Calculated properties

Within DFT-PBEsol, lithium niobium vanadium selenide (Li2NbVSe4) [P-6m2] is found to have a lowest optical phonon frequency at Γ (imaginary shown as negative) of 49.65 cm^-1.
Within DFT-r2SCAN, barium cadmium copper phosphide (BaCdCu2P2) [P-3m1] is found to have a density ρ of 6.243 g cm⁻³, an average nearest-neighbour interatomic distance of 2.596 Å and a length of lattice vector a of 4.096 Å.
Within LAK, intermetallic Sc2Cu2In [P4/mbm] is found to have a formation energy of -0.37 eV atom⁻¹.
Within DFT-HSE06, AlGaNAs [Pmm2] (Pmm2 order with 22% unlike pairs) is found to have a calculated band gap of 0.00 eV.
1T-ZrTe2 [P-3m1] (+1.2% shear strain between [11-20] and [1-100]) was studied in DFT-PBEsol, where its calculated band gap equals 0.00 eV.
Within revM11, AuFeClBr3 [P1] is found to have a net magnetic moment μ of 0.00 μB/atom.
InAlPSb [P2_1/m] (+2% biaxial strain in the (001) plane) was studied in DFT (LDA), where its DOS within ~0.2 eV of E_F equals 0.344 states/eV per atom.
Within MS-B86bl, Ag3PSe4 [Pmn2_1] (+3% biaxial strain in the (001) plane) is found to have a calculated band gap of 0.61 eV.